Computed values

When a neutral Sb vacancy (site 7 of 8) in InGa6AlSb8 [P1] (32-atom cell) is calculated with r²SCAN+rVV10, the theoretical gap between filled and empty levels is 0.000 eV.
When Cu2BiO4 [I41/a] is calculated with r²SCAN, the theoretical band gap is 0.00 eV.
When substitutional copper on the nickel site in NiCo5S8 [No. 216] (1 in 4) is calculated with BEEF-vdW, the substitution energy is 0.23 eV.
When NpFe4Al8 [I4/mmm] is calculated with r²SCAN+SOC, the density of states within about 0.4 eV of the Fermi level is 0.605 states/eV per atom, the largest spin moment on one atom is 3.133 μB and the largest orbital moment on one atom, in size is 1.572 μB.
We ran r²SCAN on Si3Ge2C [No. 36] and found that its energy of formation is 0.08 eV/atom.
When Ac2PH2Br [No. 164] is calculated with r²SCAN, the lattice constant a is 4.298 Å and the lattice constant c is 8.458 Å.
When Bi4RuMn [No. 10] is calculated with GGA-PBEsol, the net moment is 0.38 μB/atom.
When Cr5Te6Se2 [C2/m] is calculated with r²SCAN, the lattice constant a is 12.38 Å, the lattice constant b is 7.804 Å and the lattice constant c is 8.993 Å.
We ran TASK on substitutional lead on the indium site in InAg2Ce [No. 225] (1 in 8) and found that its density of states within about 0.4 eV of the Fermi level is 0.720 states/eV per atom, its spin polarisation near the Fermi level is 55.55 %, its net spin moment of the cell is 7.859 μB and its largest spin moment on one atom is 0.920 μB.
When CdZn5Mg3Se9 [No. 157] is calculated with GGA-PBEsol, the hole mass (harmonic mean over directions) is 0.278 m_e and the energy of mixing from MgCd2Se3 and MgZn2Se3 in the P3m1 structure is 1.344 meV/atom.
We ran HSE on a (001)-oriented surface of CdFrI3 [No. 12] (6.1 Å film) and found that its surface energy is 0.03 J/m2.
We ran vdW-DF-cx on the (11-20) surface of Au2SnSb [R3m] (6.2 Å film) and found that its density of states within about 0.2 eV of the Fermi level is 0.489 states/eV per atom.
When a (10-11)-oriented surface of Ir4Ru [No. 166] (9.3 Å film) is calculated with r²SCAN, the surface energy is 3.11 J/m2.
When substitutional zinc on the platinum site (site 1 of 4) in Pt9ZrMg2 [No. 123] (1 in 18) is calculated with r²SCAN, the density of states within about 0.4 eV of the Fermi level is 0.577 states/eV per atom.
We ran rev-vdW-DF2 on a sheet of H4Al2Si2O9 [P1] (2 layers) and found that its cleavage energy is 0.80 J/m2.
When a neutral vacant aluminum site (next to 8 Al and 4 Ti) in HfGa2-type Al2Ti (24-atom cell, Ti-rich) is calculated with TPSS (remark: doubtful: it includes the strain energy of another functional's geometry), the defect formation energy is 1.52 eV.